DFT results

Formula & Space group & Case & Theory & Formation energy with the Fermi level at midgap [eV] \\
\hline
Lu$_2$O$_4$ & C2/m & C$_\text{O}$, 4i, frac. coords. 0.4 0 0.55, atomic μ fixed by the host's decomposition phases & r²SCAN with HSE06 band edges & 6.38 \\